First-principles data

O-site vacancy in amorphous quaternary In–Ga–Zn–O, In:Ga:Zn = 1:3:6, 154-atom sample no. 5
functional: HSE
remark: a learned potential made the glass; not checked against measurements
long-range migration barrier from the deepest site (charge +2): 1.55 eV

β-Si3N4(0001) with 6.0 NH2 and 6.0 NH per nm², C atom (in C9H24HfN3; bonded to 3 H and N; C-N 1.46 Å; one of 2 alike) of the adsorbed product of the step N-H* + Hf(NEtMe)4 → N-Hf(NEtMe)3* + HNEtMe, coverage 0.67 per nm²
functional: r²SCAN ΔSCF on r²SCAN+rVV10 geometries
remark: not checked against measurements; the product may have lower forms
core-level C 1s binding-energy shift (relative to C bonded to 3 H and N in gaseous Hf(NEtMe)4): -1.58 eV
initial-state part of the C 1s shift (relative to C bonded to 3 H and N in gaseous Hf(NEtMe)4): -0.82 eV
final-state (screening) part of the C 1s shift (relative to C bonded to 3 H and N in gaseous Hf(NEtMe)4): -0.76 eV

Si_Cu in Cu(110) (site depth 2.5 Å)
functional: RPBE on rescaled rev-vdW-DF2 geometries
remark: the same calculation in rev-vdW-DF2 missed its lab check on pure metals
substitution energy (Si taken from solid Si, Cu returned to solid Cu): -0.17 eV
segregation energy (from the like site 3.7 Å deep, negative if this site is favored): 0.02 eV

W(CO)6/Ge(100) adsorption system, bare p(2×2) substrate with buckled dimers, coverage 0.78 per nm², intact
functional: r²SCAN+rVV10
remark: at best metastable, as a reacted form is lower in r2SCAN+rVV10
net Bader charge on the adsorbate: -0.09 e
vacuum level shift on adsorption: -0.08 eV

adlayer of Cp on Al/Co-terminated CoAl(110), 1.6 nm² cell
functional: optB88-vdW//rev-vdW-DF2
remark: not checked against measurements; a forced packing, past saturation
mean formation energy per adsorbate (5.0 per nm², against CH4(g) and H2(g)): 5.61 eV

gas-phase ion-pair formation e⁻ + Rh(C5Me5)(CO)2 → Rh(CO)2⁻ + C5Me5⁺ + e⁻
functional: PBE0-D3(BJ)//ωB97X-D3(BJ)
remark: not checked against measurements
thermochemical threshold energy at 0 K: 8.28 eV

bare C54-TiSi2(001), surface Ti atom (bonded to 8 Si, and to S of the adsorbate; level with the adsorbate-free surface's top heavy atom) beside intact adsorbed thiophene, coverage 0.64 per nm²
functional: RPBE ΔSCF on r²SCAN+rVV10 geometries
remark: its lab check passed, but had no case like this; the thin slab distorts; the surface is metastable, as it has a lower form; its calibration, in a metal, may not carry over
core-level Ti 2p3/2 binding energy (from the Fermi level, calibrated to one measured line): 453.87 eV

monoclinic zirconium(IV) oxide, La_Zr, charge 0, spin 1/2, about C1 symmetry, nucleus: La with 7 O at 2.25 to 2.44 Å, part of the defect, 2.37 Å from the atom with the most spin
functional: DD-PBE0 on HSE06 geometries
remark: a lower, rearranged state exists; the isotropic part lacks core polarization
isotropic ¹³⁹La hyperfine coupling a: 120 MHz
axial ¹³⁹La hyperfine coupling b (A∥ = a + 2b): 39.6 MHz

Bi-doped GaAs (F-43m, 3.4×10²⁰ cm⁻³, 1.56% of As sites substituted), periodic array of neutral dopants, at the undoped r2SCAN lattice, no spin-orbit coupling
functional: TASK on r²SCAN geometries
remark: not checked against measurements
shift of the valence band edge on doping (aligned at the host's cores): 0.054 eV
spectral weight kept by the valence band edge: 94 %
share of the valence band edge on Bi: 4.9 %
shift of the conduction band edge on doping (aligned at the host's cores): 0.003 eV
spectral weight kept by the conduction band edge: 98 %
share of the conduction band edge on Bi: 0.3 %

Ru vacancy in a stack of amorphous HfO2 between Ru(0001) electrodes, 4.2 Å inside the electrode from interface 1, at a site bonded to 12 Ru, 10.5×10¹³ per cm²
functional: LAK
remark: one site in one model; only its sign was checked against measurements
shift of the electron barrier (positive if the effective work function rises): -0.03 eV

the reaction Rh(CH2CHCHCH2)(Cp)* + O* → Rh(Cp)* + CH2CHCHCH2O* on Rh(211)
functional: r²SCAN+rVV10//rev-vdW-DF2
remark: this method puts whole depositions too far uphill; the slab's lower magnetic state isn't used
reaction energy (each species adsorbed separately): -0.68 eV

BF(ads) on W(110)
functional: RPBE//rev-vdW-DF2
remark: the same calculation in rev-vdW-DF2 missed its lab check
formation energy (against BH3(g), HF(g) and H2(g)): -2.46 eV